The (101) surface of Ti2VGe2 (space group P4/mbm) (7.7 Å film) was studied in rev-vdW-DF2, where its work function equals 4.0 eV.

Within rVV10, the (110) surface of IrNiCuAl (space group F-43m) (8.2 Å film) is found to have a work function of 5.1 eV.

Within rVV10, a two-dimensional crystal of TiV₂Se₆ (space group C2/m, #12) (2L) is found to have a work function of 5.4 eV.

Within DFT (LDA), a (010) slab of TiIrO₄ (space group Pmn2₁, #31) (9.1 Å thick film) is found to have a work function of 6.3 eV.

A (001) slab of ZnInGa (~12 Å thick, indexed on the ordered crystal's axes, outermost Ga replaced by Al) was studied in DFT-PBEsol (remark: doubtful), where its work function equals 3.8 eV.

Within rVV10, a (010) slab of MoInO₄ (space group Cmmm, #65) (13.6 Å thick film) is found to have a work function of 4.8 eV.

Within DFT-HSE06, a (110) slab of NbCrN (space group P4/nmm, #129) (4.2 Å thick film) is found to have a work function of 3.8 eV.

Within DFT-PBEsol, a (0001) slab of CrCo₃ (~8 Å thick, outermost Co replaced by Ni) (remark: doubtful) is found to have a work function of 5.2 eV.

Within vdW-DF-C09, a (11-20) slab of BaLaAu₂Sn₂ (space group P-3m1, #164) (7.2 Å thick film) is found to have a work function of 3.3 eV.

Within DFT-PBEsol, a (001) slab of Sc₂Ni₆Si (space group C2/m, #12) (10.7 Å thick film) is found to have a work function of 4.8 eV.

A (110) slab of NiAl₄ (space group I4/mmm, #139) (3.9 Å thick film) was studied in DFT-PBEsol, where its work function equals 4.5 eV.

A (001) slab of TaNb₂ (~10 Å thick, outermost Nb replaced by Hf) was studied in DFT-PBEsol, where its work function equals 3.6 eV.

Within DFT (LDA), a (110) slab of La₃Ni₄Si₂ (space group C2/m, #12) (14.9 Å thick film) is found to have a work function of 3.6 eV.

A (100) slab of Hf₄Se (~8 Å thick, outermost Hf replaced by Zr) was studied in N12, where its work function equals 2.9 eV.

Within DFT-HSE06, a (101) slab of Ti₅RhSb₂ (space group I4/mcm, #140) (6.9 Å thick film) is found to have a work function of 3.8 eV.

Within HSEsol, a (101) slab of Ba₃Ti₂O₆ (space group I4/mmm, #139) (11.7 Å thick film) is found to have a work function of 2.0 eV.

A (100) slab of YZrAs (space group P4/nmm, #129) (4.1 Å thick film) was studied in MS0, where its work function equals 3.4 eV.

Within DFT-HSE06, the (100) surface of Ta2Mo (space group C2/m) (8.0 Å film) is found to have a work function of 3.9 eV.

The (100) surface of CrRu3 (space group Imm2) (6.7 Å film) was studied in r²SCAN+rVV10 (remark: doubtful: the cells may be in different spin or electronic states, so their differences needn't come from the stated change), where its work function equals 4.4 eV.

A (101) slab of LaTa₂Fe₃ (space group P4/mmm, #123) (11.6 Å thick film) was studied in DFT-PBEsol, where its work function equals 3.7 eV.

The (11-20) surface of Ti2FeCoSb2 (space group R3m) (6.2 Å film) was studied in DFT-PBEsol, where its work function equals 4.2 eV.

Within DFT (LDA), the (10-10) surface of Sc6IrAs2 (space group P-62m) (19.0 Å film) is found to have a work function of 2.5 eV.

Within DFT-r2SCAN, a (001) slab of LaNiGe₂ (space group Pnma, #62) (5.2 Å thick film) is found to have a work function of 3.6 eV.

Within MVS, the (100) surface of MgNiSi (space group P4/nmm) (3.8 Å film) (remark: doubtful) is found to have a work function of 4.3 eV.

A (100) slab of TiRuSi (space group Pnma, #62) (12.1 Å thick film) was studied in MS0, where its work function equals 4.6 eV.

A (110) slab of IrRhAl₂ (space group Fm-3m, #225) (10.5 Å thick film) was studied in DFT-r2SCAN, where its work function equals 5.0 eV.

Within DFT-HSE06, a (010) slab of Sc₆NiZn₅ (space group Cmmm, #65) (13.9 Å thick film) is found to have a work function of 3.8 eV.

The (001) surface of Au2Pd3Sn2 (space group C2/m) (19.6 Å film) was studied in OFR2, where its work function equals 4.5 eV.

A (100) slab of Pd₈Au₃ (roughly 8 Å in thickness, corresponding to a {510} face of the cubic parent) was studied in DFT-HSE06, where its work function equals 5.1 eV.

A (100) slab of EuCuGa₃ (space group I4mm, #107) (4.2 Å thick film) was studied in HISS (remark: not the ground state), where its work function equals 4.1 eV.

A (101) slab of CaCu₈As₄ (space group I4/m, #87) (10.7 Å thick film) was studied in r²SCAN+rVV10, where its work function equals 5.0 eV.

A (110) slab of ordered Hf₀.₅Ti₀.₅Ge₂ (space group C2/m, #12) (5.9 Å thick film) was studied in DFT-HSE06, where its work function equals 4.1 eV.